Compound; Space group; System; Functional; Result
Ru4GeSi3; R3; +1.5% uniaxial strain along [0001]; DFT-PBE; "E(ε) − E(0) 2.806 meV/atom; σ (uniaxial, tension positive) 4.458 GPa"
tetragonal ZnSe (zinc selenide); P4/nmm, #129; biaxially strained by +3% in the (001) plane, cell otherwise fixed; PBE+D3(BJ); "E(ε) − E(0) 10.99 meV/atom; mean in-plane stress (negative in compression) 2.715 GPa"